DFT results

r²SCAN predicts that tetragonal ordered Mg<sub>0.5</sub>Zn<sub>0.5</sub>SnSb<sub>2</sub> in I-4, no. 82 (1/1 SL) has a formation energy of -0.15 eV/atom.